gaseous Co(acac)(CO)⁺, quartet, cation of: (acetylacetonato)(carbonyl)cobalt / PBE0-D3(BJ)//ωB97X-D3(BJ) / electronic energy of the doublet relative to the quartet: 0.39 eV